At the LDA level, Fe4Co3Ni in Cmmm (-1.5% biaxial strain in the (001) plane, other dimensions held) shows an electronic DOS in a window of about ±0.2 eV centered on the Fermi energy of 0.959 states/eV per atom, a spin polarization near E_F of -54.62 %, a highest spin moment of any atom of 2.586 μB, a strain energy of 8.951 meV per atom and a ⟨σ_∥⟩ (tension positive) of -9.054 GPa.
According to PET-OMAD-S (machine-learned potential), ordered Sn0.25Si0.25Ge0.5 in R3m, No. 160 (+2% (0001) biaxial strain) has a mean atomic volume of 25.4 Å^3/atom.